Computed values

According to DFT-r2SCAN, a (102) slab of Ga$_{4}$Sb$_{2}$SeSn (space group I-4) has an E$_{surf}$ of 0.5 J m-2. At the DFT-r2SCAN level, Ce$_{2}$FeO$_{5}$ (space group Pnma) shows a net magnetization of 0.0 Bohr magnetons per atom. At the r²SCAN+U level, F$_{16}$Mn$_{7}$ (space group R-3) shows a net magnetization of 0.0 Bohr magnetons per atom. According to DFT-r2SCAN, La$_{3}$P$_{2}$Se (space group P-3m1) has a net magnetization of 0.0 Bohr magnetons per atom.